bixbyite diindium trioxide, Co_In, In site, CN = 6 (O), d_avg = 2.18 Å, M = 3 μB (q = +1), 4 μB (q = 0), metastable at q = +1; HSE06 (remark: the host also self-traps holes; such barriers missed their lab check, and real ones can be far lower); classical capture barrier from the configuration-coordinate curves (hole capture at charge 0): 0.01 eV; Marcus capture barrier (hole capture at charge 0): 0.03 eV
rutile tin(IV) oxide (P4_2/mnm, no. 136), S_O, net magnetization 1 μB (q = +1), 0 μB (q = 0); r²SCAN (remark: one charge is never the lowest (negative U); such barriers missed their lab check, and real ones can be far lower); classical capture barrier from the configuration-coordinate curves (electron capture at charge +1): 0.15 eV
hafnium zirconate (Pc, no. 7), Au_Hf, net spin moment: 1 μB for charge -4, 0 μB for charge -5, metastable defect configuration for charge -4; r²SCAN (remark: one charge is never the lowest (negative U); it has rearranged away from the named sites; an unsure charge correction; the host also self-traps holes; such barriers missed their lab check, and real ones can be far lower); classical capture barrier from the configuration-coordinate curves (hole capture at charge -5): 1.15 eV; Marcus capture barrier (hole capture at charge -5): 0.77 eV
monoclinic hafnium(IV) oxide, nearest-neighbor Cu_i–Sc_Hf pair, net magnetization 1 μB (q = +1), 0 μB (q = 0); HISS (remark: such barriers missed their lab check, and real ones can be far lower); classical capture barrier from the configuration-coordinate curves (electron capture at charge +1): 1.05 eV; Marcus capture barrier (electron capture at charge +1): 0.35 eV